First-principles data

DD-PBE0 on HSE06 geometries run on sapphire (Al2O3), Tc_Al, charge +3, spin 1/2, about C1 symmetry, nucleus: O with 1 Tc at 1.85 Å and 3 Al at 1.93 to 2.13 Å, 1.85 Å from the atom with the most spin finished: ¹⁷O isotropic hyperfine coupling constant = -7.71 MHz, electron–nuclear dipolar coupling constant T for ¹⁷O (A∥ = A_iso + 2T) = -19.2 MHz, ∫(ρ↑ − ρ↓) dV over the atom's Voronoi cell = 0.100 electrons